DFT results

Q: What does r²SCAN+rVV10 give for a C atom (in C4H9S; bonded to 2 H and 2 C; one of 2 alike) of reacted BuSH (split into C4H9S (on Rh) and H (on Rh)) on uncovered (111) face of rhodium (adsorbate coverage of 1.01 per nm²) (remark: other products may be lower)?
A: The shortest C-H bond distance is 1.10 Å, the longest C–H bond length is 1.11 Å, the interatomic distance between bonded C atoms is 1.52 Å and the perpendicular height above the outermost heavy atom of the adsorbate-free substrate is 3.3 Å.